According to DFT (LDA), CuLa3N in No. 123 (remark: doubtful) has a D(E) averaged from about 0.2 eV below to about 0.2 eV above E_F of 0.741 states/eV per atom.